According to LDA, the (11-20) surface of Cd3Hg2STe4 (space group R3m) (6.8 Å film) (remark: doubtful: it includes the strain energy of another functional's geometry) has a γ_surf of 0.31 J/m^2.
At the GGA-PBEsol level, the Pd4CuAl3(110) surface (space group P4/mmm) (6.4 Å thick layer) shows a γ_surf of 1.48 J/m^2.
At the optPBE-vdW level, the Ti3FeN(110) surface (space group Cmcm) (11.4 Å thick layer) (remark: doubtful: it includes the strain energy of another functional's geometry) shows a γ_surf of 2.41 J/m^2.
At the HSE level, the Rh8Ni(110) surface (space group I4/mmm) (22.5 Å thick layer) (remark: doubtful: it includes the strain energy of another functional's geometry) shows a γ_surf of 2.58 J/m^2.
At the GGA-PBEsol level, the Li2ZnSi(110) surface (space group F-43m) (4.2 Å thick layer) shows a γ_surf of 0.74 J/m^2.
At the WC level, the V2AuS4(100) surface (space group Imm2) (7.8 Å thick layer) (remark: doubtful: it includes the strain energy of another functional's geometry) shows a γ_surf of 1.19 J/m^2.
At the LDA level, the Zr2Co2Sn(110) surface (space group Cmmm) (11.2 Å thick layer) shows a γ_surf of 2.06 J/m^2.
According to GGA-PBEsol, the calcium nitride hydride(110) surface (space group Fd-3m) (8.8 Å thick layer) has a γ_surf of 1.29 J/m^2.
At the r2SCAN+D3(BJ) level, the Cu2HgSiSe2Te2(110) surface (space group Fmm2) (5.9 Å thick layer) (remark: doubtful: it includes the strain energy of another functional's geometry) shows a γ_surf of 0.49 J/m^2.
According to r²SCAN, the Ta5W4Pd(110) surface (space group P4/mmm) (9.1 Å thick layer) has a γ_surf of 2.82 J/m^2.
At the SG4 level, the KAcSeTe(11-20) surface (space group R3m) (7.0 Å thick layer) (remark: doubtful: it includes the strain energy of another functional's geometry) shows a γ_surf of 0.59 J/m^2.
At the PET-MAD-S 1.6 (machine-learned potential) level, the (100) surface of LaRh4In6 (space group I-42m) (10.3 Å film) shows a γ_surf of 1.51 J/m^2.
According to GGA-PBEsol, the TaMo6(100) surface (space group I4/mmm) (6.3 Å thick layer) (remark: doubtful: the cells may differ in a second way, such as a distortion that only some of them made, so their differences needn't come from the stated change) has a γ_surf of 3.65 J/m^2.
At the BEEF-vdW level, the (110) surface of Nb2Ru3Al (space group P4/mmm) (8.7 Å film) (remark: doubtful: it includes the strain energy of another functional's geometry) shows a γ_surf of 2.11 J/m^2.
According to HSE, the PbSnSSe(010) surface (space group Cm) (4.2 Å thick layer) has a γ_surf of 0.20 J/m^2.
At the r2SCAN+SOC level, the (001) surface of Zr2BN (space group Cmcm) (4.8 Å film) (remark: doubtful: it includes the strain energy of another functional's geometry) shows a γ_surf of 2.57 J/m^2.
At the MACE-MPA-0 (machine-learned potential) level, the (110) surface of Rb3CoH6 (space group Fm-3m) (11.9 Å film) shows a γ_surf of 0.28 J/m^2.
According to HSE, the AuCuF6(010) surface (space group P21/c) (8.3 Å thick layer) (remark: doubtful: it includes the strain energy of another functional's geometry) has a γ_surf of 0.04 J/m^2.
At the PET-OMAD-S (machine-learned potential) level, the Sc4BBrCl4(010) surface (space group C2/m) (7.1 Å thick layer) shows a γ_surf of 0.94 J/m^2.
At the PET-OMAD-S (machine-learned potential) level, the Hf2CN(100) surface (space group P4/nmm) (9.7 Å thick layer) shows a γ_surf of 3.33 J/m^2.
At the GGA-PBEsol level, the cubic barium calcium tungstate(110) surface (8.9 Å thick layer) shows a γ_surf of 1.00 J/m^2.
At the r²SCAN level, the pyrite-type palladium pernitride(001) surface (4.8 Å thick layer) (remark: doubtful: the cells may differ in a second way, such as a distortion that only some of them made, so their differences needn't come from the stated change) shows a γ_surf of -0.01 J/m^2.
At the MACE-MPA-0 (machine-learned potential) level, the CoNiInSb(100) surface (space group P21) (14.6 Å thick layer) shows a γ_surf of 0.51 J/m^2.
At the LDA level, the CoPdNi2(110) surface (space group P4/mmm) (9.1 Å thick layer) (remark: doubtful: it includes the strain energy of another functional's geometry) shows a γ_surf of 2.55 J/m^2.